{"formula": "bare GaN(10-10)", "case": "surface Ga atom (bonded to 4 N, and to Al of the adsorbate; 1.1 Å below the adsorbate-free surface's top heavy atom) beside reacted AlCl3 (split into AlCl2 (on Ga and N) and Cl (on Ga)), coverage 1.01 per nm²", "xc": "HSE06 ΔSCF on r2SCAN+rVV10 geometries", "remark": "its lab check passed, but had no case like this; its calibration, in a metal, may not carry over; other products may be lower", "Ga 2p3/2 BE (vs. E_vac of the adsorbate-free surface, one-point calibration to experiment) [eV]": 1121.75}